Computed values

cubic Fe [#225] | PET-OMat-S (machine-learned potential) | isotropic shear modulus μ (Hill approximation): 99.83 GPa | Hill-averaged Young's modulus: 229.1 GPa | C$_{11}$: 168.1 GPa | C$_{12}$: 78.25 GPa | C$_{44}$: 169.0 GPa; vs experiment: Fe (Im-3m): shear modulus = 80 GPa (99.9+% purity), Young's modulus = 210 GPa (welded)
hexagonal VHf [#187], P = 10 GPa | LDA (VWN) | DOS within ~0.2 eV of E$_F$: 1.647 states/eV per atom | average v$_F$: 2.219 10⁵ m/s | spin polarization ratio near the Fermi energy: 11.76 % | maximum atom-resolved spin moment: 0.620 μ_B